Calculations on an O atom (neighbours Ga at 1.85 Å (which has 4 O), Ga at 1.86 Å (4 O), In at 2.19 Å (6 O)) in amorphous In-Ga-Zn oxide (In:Ga:Zn = 4:2:3) (defect-free, quenched sample 5, 1 eV broadening, energy scale calibrated to ZnO's measured peak) with r²SCAN with half a core hole (remark: not checked against measurements; a learned potential made the glass) yield a peak cross-section of the O K-edge absorption (1st of 2 peaks) of 1.13 Mb and a peak cross-section of the O K-edge absorption (2nd of 2 peaks) of 1.19 Mb.